Simulation summary

the reaction HCOOH* → HCO* + OH* on Ir(111) precovered with 2.9 CH2CHCH2 per nm², 1.03 nm² cell | harmonic transition-state theory on RPBE//rev-vdW-DF2 (remark: any barrier to entering the layer is left out) | log₁₀ of the reaction probability per gas-surface collision at 300 °C, without blocking by the layer: -15.0
m-HfO2, Y–N defect pair (Y_Hf–N_O), charge -1, spin 1/2, on the O site with 4 Hf at a mean 2.20 Å, about C1 symmetry, nucleus: Hf with 6 O at 2.04 to 2.30 Å and 1 N at 2.15 Å, 2.15 Å from the atom with the most spin | HSE06 (remark: this charge is never the stable one) | spin density integrated over the atom's Voronoi cell: -0.004 electrons | d contribution to the site's PAW-sphere spin magnetisation: -0.005 electrons
CH3OH on Rh(111) with 1.3 hfac nm⁻² preadsorbed, 1.57 nm² cell, hfac: hexafluoroacetylacetonate | optB88-vdW//rev-vdW-DF2 (remark: the same calculation in rev-vdW-DF2 missed its lab check on clean surfaces; the clean surface's cell may differ in width) | shift in adsorption energy vs. the clean surface (positive if weaker): -0.53 eV
clean AlN(11-20) slab, reaction Zn(C2H5)2(g) → ZnC2H5* + C2H5* (dissociative adsorption; ZnC2H5 goes to the N atom and C2H5 to the Al atom) at two bonded surface atoms (bare Al and bare N), slab area 1.07 nm² per cell | HSE06-D3(BJ)//r2SCAN+rVV10 (remark: its k-points omit Γ, so the gap may be too wide) | calculated HOMO–LUMO gap of the thin slab before reaction (including surface states): 4.75 eV | highest occupied level of the slab relative to the vacuum level before the reaction: -6.55 eV | E_LUMO of the slab vs. vacuum (before the step): -1.80 eV
C [Fd-3m, no. 227], substitutional Os, charge -1, spin 1/2, about C3v symmetry, nucleus: C with 4 C at 1.51 to 1.55 Å, 3.82 Å from the atom with the most spin, mean of 3 alike | PBEsol on HSE06 geometries | carbon-13 contact hyperfine coupling: 46.3 MHz | b(¹³C) (where A∥ = a + 2b): 1.94 MHz | spin density integrated over the atom's Voronoi cell: 0.023 electrons
near-interface W_Ga plus H in an a-SiO2/a-InGaZnO4 stack, 2.7 Å into the a-InGaZnO4 from interface 1 | HSE06 (remark: one site in one model; one charge is only metastable; the glass itself may hold the carrier; the passivant doesn't stay bonded at the defect; includes a wider rearrangement of the stack; an unsure charge correction; not checked against measurements) | (+4/+2) charge transition level above the VBM of amorphous InGaZnO4: 3.25 eV
Si4O5N2 on Si(001), O atom (bonded to 2 Si at 1.63 to 1.64 Å with an angle of 135°; 2.8 Å from the defect's centre; 4.4 Å into the amorphous Si4O5N2 from the other interface) at an O vacancy (charge 0; 4.2 Å into the amorphous Si4O5N2 from the interface) in a stack | r2SCAN ΔSCF on HSE06 geometries (remark: atoms' shifts narrowly missed their lab check; one small model of the interface) | EB(O 1s, with defect) − EB(O 1s, same atom without defect): 0.04 eV
a free-standing (01-11) film of 6 cation layers cut from hexagonal (P-3m1) La2O3, indexed on a 3.9 × 3.9 × 6.1 Å cell, 2×1 cell, with 1 × (O replaced by 2 Cl) on each face per 55 Å² cell | r2SCAN+rVV10 (remark: the same calculation in HSE06 missed its lab check; the k-mesh can miss a band edge) | average bulk-referenced IP of the two surfaces: 7.40 eV
SiC [P6_3mc, no. 186], interstitial lithium at a (0001) stacking fault, (4,1) in Zhdanov notation,, 4H stacking, Zhdanov indices ordered towards the Si face, total charge +1 e | HSE06 on r2SCAN geometries (VASP) (remark: not checked against measurements; uncertain by about 0.005 eV from the potential step across the fault) | segregation energy at the lowest site near the fault centre, negative if bound, from the lower-energy side of the polar fault: 0.009 eV
bare α-quartz SiO2(0001), closed by siloxane bridges, etch step (*O)3SiF + HF(g) + H2O(g) → (*O)2SiF2 + *OH + H2O(g) (HF breaking the Si-O back bond, with H2O as the proton's relay; once the site has reacted with 1 HF), 1.44 nm² cell | HSE06-D3(BJ)//r2SCAN+rVV10 (remark: r2SCAN+rVV10 missed its lab check on barriers; a better way to the gas may need less) | largest forward energy span between any two states of the reaction profile, including desorption: 1.07 eV
zinc blende Si0.5Ge0.5, H–vacancy defect pair (H_i–V_Ge), alloy with ordered site occupancy, spin-only moment 0 μ_B at charge state -1, 1 μ_B at charge state -2 | DD-r2SCAN (remark: the same atoms are lower as another defect; the spin is unsure; such values missed their lab check) | Franck–Condon shift dFC in charge state -1, from the geometry of charge state -2: 0.18 eV | Huang–Rhys factor in charge state -1, starting from the geometry of charge state -2: 14 | effective phonon frequency ħΩ for charge state -1 in the -1/-2 configuration coordinate diagram: 13 meV | Franck–Condon shift dFC in charge state -2, from the geometry of charge state -1: 0.14 eV | Huang–Rhys factor in charge state -2, starting from the geometry of charge state -1: 13 | effective phonon frequency ħΩ for charge state -2 in the -1/-2 configuration coordinate diagram: 11 meV
GaN, vacancy–Mn defect pair (V_Ga–Mn_Ga), charge 0, spin 5/2, about Cs symmetry, nucleus: N with 1 Mn at 1.72 Å and 2 Ga at 1.95 Å, 1.72 Å from the atom with the most spin | HSE06 (remark: may be spin-contaminated) | isotropic ¹⁴N hfcc: -5.34 MHz | axial part b of the ¹⁴N hyperfine interaction (A∥ = a_iso + 2b): -2.30 MHz | ¹⁴N quadrupole coupling constant e²qQ/h: -1.31 MHz | electric field gradient asymmetry parameter: 0.66 | spin density integrated over the atom's Voronoi cell: -0.341 electrons | PAW-sphere s spin population of the atom: -0.014 electrons
ZrSSe over SnSe2 (Se, Zr and S planes from the bottom up) at the AbC AcB/AbC BaC midpoint stacking, stacking sequence read from the bottom up, capital letters denote anions, lattice-matched by strain | rev-vdW-DF2 (remark: not checked against measurements) | electrostatic potential of the top vacuum region relative to the bottom one: 23.3 mV
clean Ni(111) single-crystal surface, ordered monolayer of the alcohol C10H5F17O (R-OH → RO* + ½ H2, R = 1H,1H,2H,2H-perfluorodecyl) | optB88-vdW on rev-vdW-DF2 geometries (remark: this kind of calculation missed its lab check) | packing density with the lowest energy per molecule among 2.4, 2.75 and 3.21: 3.21 molecules/nm²
single Au adatom on bare rutile TiO2(110) | r2SCAN+rVV10 (remark: depends on the slab's thickness) | shortest distance to an O atom at the transition state of the lowest-barrier hop: 2.32 Å | vertical distance above the clean surface's outermost atom at the saddle of the minimum-barrier hop: 1.03 Å | Bader charge in the transition state (TS) of the easiest hop: -0.01 e | size of the adatom's Hirshfeld spin moment at the activated state of the easiest hop: 0.71 μB
adsorbed Pd cluster of size n = 4 on Ti(0001), minimum-energy surface-parallel geometry | PBEsol (remark: the program warned about an electronic state; the slab's magnetism may be an artefact) | min. d(Pd–Pd), intracluster: 2.79 Å | nearest-neighbour distance to surface Ti: 2.42 Å | Hirshfeld net spin population N↑ − N↓ of the cluster: 0.0 μB | binding energy of the cluster to the surface, relative to the free cluster in the same frozen geometry (positive if bound): 17.25 eV
amorphous oxide with a metal composition of In:Ga:Zn = 1:1:2, Ga atom (bonded to 4 O; 3.21 Å from the defect) at an O vacancy (charge +2; the missing O was bonded to 2 In and 1 Ga; nearest metals In at 2.3 Å, In at 2.3 Å, Ga at 3.2 Å, Ga at 3.3 Å and Ga at 3.3 Å) | r2SCAN (remark: not checked against measurements; a learned potential made the glass; includes a lasting rearrangement of the glass; without the cell's charged background, about 0.2 eV higher per unit of positive charge; with the core hole its sign may differ) | initial-state Ga 1s binding energy relative to the average for gallium in the defect-free film: 0.29 eV | Ga 1s BE shift (initial state only, same atom, defective minus pristine): 0.30 eV
tetragonal MgF2, C incorporated on the Mg sublattice, dopant-favourable growth limit, (Δμ_C, Δμ_Mg) = (0, -6.51) eV with respect to the elements | r2SCAN with HSE06 band edges (remark: not checked against measurements) | formation energy (charge +2, Fermi level at VBM): -1.77 eV | formation energy (charge +1, Fermi level at VBM): 2.09 eV | formation energy (charge 0, Fermi level at VBM): 6.59 eV | formation energy (charge -1, Fermi level at VBM): 12.43 eV | energy of defect formation with the Fermi level at the gap centre: 6.59 eV
wurtzite ZnO [P63mc], Ag on Zn's site next to Mg on Zn's site, charge 0, spin 1/2, about C1 symmetry, nucleus: O with 3 Zn at 1.94 Å and 1 Ag at 2.29 Å, 2.29 Å from the atom with the most spin | HSE06 | smallest-magnitude principal value of the ¹⁷O hyperfine tensor: -0.93 MHz | intermediate-magnitude principal value of the ¹⁷O hyperfine tensor: -0.98 MHz | oxygen-17 hyperfine interaction tensor eigenvalue farthest from zero: -31.5 MHz | core-polarisation term of the isotropic ¹⁷O HFCC: 8.45 MHz
AsH3/β-Si3N4(0001) (clean surface), coverage 0.67 per nm², reacted: split into AsH (on N and Si), H (on Si) and H (on N), 2 As-H bonds opened | RPBE-D3//r2SCAN+rVV10 (remark: not checked against measurements; the surface is metastable, as it has a lower form; other products may be lower) | reactive adsorption energy E_ads vs. gas-phase adsorbate (more negative = stronger binding): -3.30 eV
amorphous In-Zn-O with In:Zn = 1:5, O atom (neighbours Zn at 1.91 Å (which has 3 O), Zn at 1.98 Å (4 O), Zn at 2.05 Å (4 O), In at 2.27 Å (5 O); 1.65 Å from the defect) at an O vacancy (charge +2; the missing O was bonded to 4 Zn; nearest metals Zn at 1.9 Å, Zn at 2.2 Å, Zn at 2.5 Å, Zn at 2.5 Å and Zn at 3.3 Å) | r2SCAN (remark: not checked against measurements; a learned potential made the glass; without the cell's charged background, about 0.2 eV higher per unit of positive charge; with the core hole its sign may differ) | initial-state O 1s binding energy relative to the average for oxygen in the defect-free film: 0.87 eV | O 1s BE shift (initial state only, same atom, defective minus pristine): 1.28 eV
elementary step *SiBr2I2 → *SiBr2I + *I on tetragonal-phase MoSi2(110) with mixed Mo/Si termination | rev-vdW-DF2 (remark: the barrier may be too low, as DFT didn't follow the whole path) | Si-I bond length in the transition state (breaking bond): 3.87 Å | TS imaginary mode frequency with a frozen slab (absolute value): 30 cm⁻¹ | net Bader charge of the adsorbate at the transition state: -0.75 e | ZPE correction to the forward barrier: 0.00 eV
H-terminated Si(110) with an additional 9.6 H per nm², recoil ejection of H from the surface, outward normal impulse on an outermost hydrogen atom bound to 1 surface silicon atom, recoil energy 3.933 eV, one trajectory in a 1.25 nm² simulation cell at 0 K | r2SCAN molecular dynamics | restoring force on H at 2.07 fs: 3.07 eV/Å | restoring force on H at 4.78 fs: 2.57 eV/Å | restoring force on H at 8.86 fs: 0.85 eV/Å | restoring force on H at 14.74 fs: 0.36 eV/Å
InGaZnO4 [P2/m, no. 10], vacancy–W defect pair (V_Ga–W_In), cation-ordered structure, In site coordinated by 6 O, average distance 2.19 Å, total magnetic moment 0 μB for q = 0 and 1 μB for q = -1, metastable configuration for q = 0 | DD-r2SCAN (remark: the same atoms are lower as another defect; such values missed their lab check) | vertical photoionisation energy for electron release from charge state -1: 1.96 eV | vertical emission energy for radiative hole capture at charge state -1: 2.12 eV